First-principles data

Task: estimate the LAK on r2SCAN geometries result for a Zn atom (bonded to 4 O at 1.89 to 1.98 Å) in amorphous InGaZnO4 (defect-free, quenched sample 1) (remark: such values missed their lab check; a learned potential made the glass).
Answer: C_Q(⁶⁷Zn) -12.5 MHz